Calculated properties

formula & space group & theory & volume [Å³ per atom] \\
\hline
Sc$_{2}$GeBr$_{2}$ & C2/m & rev-vdW-DF2 & 24.4 \\